PET-OMAD-S (machine-learned potential) run on rhombohedral InScO3 [R3c] finished: elastic stiffness c44 = 66.58 GPa, νH = 0.333, aggregate compressional wave velocity VP = 6.652 km s⁻¹, polycrystalline shear wave velocity = 3.330 km s⁻¹, Debye temperature (elastic) = 483.5 K
PET-OMat-S (machine-learned potential) run on tetragonal ScPt6Al [P4/mmm] finished: elastic stiffness c44 = 103.8 GPa, νH = 0.334, aggregate compressional wave velocity VP = 4.279 km s⁻¹, polycrystalline shear wave velocity = 2.135 km s⁻¹, Debye temperature (elastic) = 285.8 K
PET-OMAD-S+D3(BJ) (machine-learned potential) run on tetragonal Li2InAlSe4 [I-4] finished: elastic stiffness c44 = 21.74 GPa, νH = 0.339, aggregate compressional wave velocity VP = 3.744 km s⁻¹, polycrystalline shear wave velocity = 1.850 km s⁻¹, Debye temperature (elastic) = 216.6 K
MACE-MPA-0 (machine-learned potential) run on tetragonal Zn2GeSiAs4 [I-42m] finished: elastic stiffness c44 = 36.81 GPa, νH = 0.312, aggregate compressional wave velocity VP = 4.570 km s⁻¹, polycrystalline shear wave velocity = 2.388 km s⁻¹, Debye temperature (elastic) = 279.9 K